DFT (r2SCAN) predicts that Mn diffusion along the coincidence-site-lattice interface between Rh(111) and Al-terminated α-Al₂O₃(0001) (domain-matched at 3:1 surface unit cells, 30° twist, Al₂O₃ carrying strains of -2.2% and -2.2%) (remark: this method missed its lab check; an idealized interface; the cell's two interfaces act on each other across the thin layer) has an energy of substitutional Mn relative to the lowest-energy Mn configuration there of 0.00 eV, an excess energy of the Mn_Rh–V_Rh defect complex over the most favorable Mn state there of 1.02 eV and a ΔE of the Mn interstitial or interstitialcy vs. the most stable Mn configuration there of 1.35 eV.